cubic gallium phosphide, $\mathrm{Ti_{Ga}}$, total spin moment of 1 μB in the 0 charge state and 2 μB in the -1 charge state by HISS (remark: this method missed its lab check) => (−/0) acceptor level above the valence band 1.64 eV, (−/0) acceptor level below the conduction band 0.90 eV; vs expt.: GaP (F-43m): defect level below the conduction band 0.5 eV (for Ti, acceptor)
rutile GeO2 (P42/mnm), C on O's site by HSE06 (remark: an unsure finite-size correction; the host's gap may be too narrow) => (4+/6+) transition level above the valence band 1.44 eV, (4+/6+) transition level below the conduction band 2.33 eV
zircon (ZrSiO$_{4}$), $\mathrm{Mo_{i}}$ by G0W0@r²SCAN + r²SCAN relaxation energies (remark: a lower state may be missing; less sure for a partly filled d or f shell; the host's gap may be too narrow; not converged with the cell's size; not checked against measurements) => (0/+) donor level above the valence band 5.21 eV, (2−/0) transition level above the valence band 5.89 eV
diamond cubic silicon (#227), $\mathrm{Au_{Si}}$–$\mathrm{C_{Si}}$ pair, lowest-energy configuration for each charge state by r2SCAN => (0/+) donor level above the valence band 0.11 eV, pressure coefficient of the (+1/0) transition level relative to the valence band maximum -1 meV/GPa, pressure coefficient of the depth of the (+1/0) charge transition level below the conduction band edge -17 meV/GPa
ordered Hf$_{0.5}$Zr$_{0.5}$O$_{2}$ (#65), $\mathrm{As_{O}}$, at the 4g position coordinated by 1 Hf and 2 Zr atoms, mean bond length 2.10 Å by r²SCAN with HSE06 band edges (remark: a charge may not be stable; an unsure finite-size correction; the carriers may be the host's own; the host's gap may be too narrow; this method missed its lab check) => (5+/7+) transition level above the valence band 0.23 eV, (5+/7+) transition level below the conduction band 5.07 eV
Ge4SeS3 (P-1), Ir on Ge's site, an ordered alloy, on the 2i site with 2 S + 1 Se neighbours at a mean 2.48 Å by HSE06 (remark: spin-orbit coupling matters here, and is left out; less sure for a partly filled d or f shell; a charge may not be stable) => (3−/2−) triple acceptor level above the valence band 1.27 eV, (3−/2−) triple acceptor level below the conduction band 0.37 eV
wurtzite GaN (P63mc), Li on Ga's site next to Sc on Ga's site, net spin 2 μB at charge 0 and 1 μB at charge -1 by DD-r²SCAN (remark: the spin is unsure) => (−/0) acceptor level above the valence band 0.90 eV, (−/0) acceptor level below the conduction band 2.79 eV
yttrium aluminum garnet (YAG), $\mathrm{Cd_{Y}}$ by DD-RSH-CAM (remark: the host's gap may be too wide; this method missed its lab check) => (−/0) acceptor level above the valence band 2.20 eV, (−/0) acceptor level below the conduction band 5.88 eV
zinc-blende Si$_{0.5}$Ge$_{0.5}$, $\mathrm{Au_{Si}}$, ordered alloy, total magnetic moment 1 μB for q = 0 and 0 μB for q = -1 by HSE06 (remark: the spin is unsure) => (−/0) acceptor level above the valence band 0.47 eV, (−/0) acceptor level below the conduction band 0.62 eV
tetragonal ordered AlSb$_{0.5}$As$_{0.5}$ (#115), $\mathrm{Cl_{i}}$, alloy with an ordered atomic arrangement by HSE06 (remark: a lower state may be missing; spin-orbit coupling matters here, and is left out; this method missed its lab check) => (−/+) transition level above the valence band 0.54 eV, (−/+) transition level below the conduction band 0.80 eV
3C-SiC (F-43m), interstitial C, net spin 1 μB at charge +1 and 2 μB at charge 0 by HISS (remark: the spin is unsure; this method missed its lab check) => (0/+) donor level above the valence band 1.91 eV, (0/+) donor level below the conduction band 0.84 eV
t-zirconia, $\mathrm{Fe_{i}}$ by HSE06 (remark: a lower state may be missing; less sure for a partly filled d or f shell; the host's gap may be too narrow; this method missed its lab check) => (2−/0) transition level above the valence band 5.36 eV, (2−/0) transition level below the conduction band 0.34 eV
2H-molybdenum disulfide, $\mathrm{Cl_{S}}$, total spin moment of 0 μB in the +1 charge state and 1 μB in the 0 charge state by HSE06 => (0/+) donor level above the valence band 0.85 eV, (0/+) donor level below the conduction band 0.49 eV
hexagonal La2O3 (P-3m1), Sn on La's site, net spin 0 μB at charge -1 and 1 μB at charge -2, in a metastable form at charge -1 by HISS (remark: one charge is never the lowest (negative U); the host itself traps this carrier about as well; this method missed its lab check) => (2−/−) double acceptor level above the valence band 5.63 eV, (2−/−) double acceptor level below the conduction band 0.26 eV
beta-Si3N4 (P63/m), B on Si's site next to Si on N's site, on the N site with 3 Si neighbours at a mean 1.73 Å, net spin 0 μB at charge 0 and 1 μB at charge -1 by DD-r²SCAN (remark: the same atoms are lower as another defect; one charge is never the lowest (negative U)) => (−/0) acceptor level above the valence band 4.74 eV, (−/0) acceptor level below the conduction band 2.21 eV
anatase titanium dioxide, $\mathrm{Cr_{Ti}}$, total spin moment of 1 μB in the +1 charge state and 2 μB in the 0 charge state by HISS (remark: this method missed its lab check) => (0/+) donor level above the valence band 1.27 eV, (0/+) donor level below the conduction band 3.20 eV
zinc-blende GaAs (F-43m), Pd on Ga's site, in its lowest form at each charge by r2SCAN (remark: the spin is unsure) => (−/0) acceptor level above the valence band 0.51 eV, pressure coefficient of the (0/-1) transition level relative to the valence band maximum 0 meV/GPa, pressure coefficient of the depth of the (0/-1) charge transition level below the conduction band edge 111 meV/GPa
hafnon (hafnium silicate), $\mathrm{Zn_{Hf}}$, total spin moment of 1 μB in the +1 charge state and 0 μB in the 0 charge state by HSE06 (remark: the same atoms are lower as another defect) => (0/+) donor level above the valence band 0.49 eV, (0/+) donor level below the conduction band 6.75 eV
tetragonal lead titanate, $\mathrm{Pd_{i}}$ by G0W0@r²SCAN + r²SCAN relaxation energies (remark: a lower state may be missing; less sure for a partly filled d or f shell; a charge may not be stable; the host's gap is unsure; not converged with the cell's size; not checked against measurements) => (0/+) donor level above the valence band 2.22 eV
periclase (magnesium oxide), $\mathrm{Ni_{Mg}}$, lowest-energy configuration for each charge state by HSE06 (remark: not checked against measurements) => (0/+) donor level above the valence band 1.01 eV, pressure coefficient of the (+1/0) transition level relative to the valence band maximum 9 meV/GPa, pressure coefficient of the depth of the (+1/0) charge transition level below the conduction band edge 56 meV/GPa
m-hafnium oxide, $\mathrm{Mg_{Hf}}$–$\mathrm{W_{Hf}}$ pair, lowest-energy configuration for each charge state by r2SCAN (remark: not checked against measurements) => (−/0) acceptor level above the valence band 2.70 eV, pressure coefficient of the (0/-1) transition level relative to the valence band maximum 17 meV/GPa, pressure coefficient of the depth of the (0/-1) charge transition level below the conduction band edge -12 meV/GPa
Ni adatom, S side, on free-standing monolayer Janus 2H-WSSe by rev-vdW-DF2 (remark: such values missed their lab check) => (0/+) donor level above the valence band -0.21 eV, (0/+) donor level below the conduction band 1.96 eV, (+1/0) charge transition level relative to the vacuum level -5.85 eV
wurtzite aluminum nitride, $\mathrm{Ca_{Al}}$–$\mathrm{H_{i}}$ pair, lowest-energy configuration for each charge state by DD-r²SCAN (remark: the pair may not be bound; not checked against measurements) => (2−/0) transition level above the valence band 4.68 eV, pressure coefficient of the (0/-2) transition level relative to the valence band maximum 9 meV/GPa, pressure coefficient of the depth of the (0/-2) charge transition level below the conduction band edge 35 meV/GPa
cubic BAs (F-43m), interstitial Ag by HSE06 + a hydrogenic model with r²SCAN's band mass (remark: a lower state may be missing; less sure for a partly filled d or f shell; this method missed its lab check) => (0/+) donor level above the valence band 1.78 eV, (0/+) donor level below the conduction band 0.05 eV